Computed values

| crystal | symmetry | system | theory | NH<sub>3</sub> adsorption energy (HSE06+D4) [eV] |
|---|---|---|---|---|
| ScGaO3 | C2/m | (100) surface | the study of adsorption in HSE06+D4 (starting from r2SCAN's structures) | -0.82 |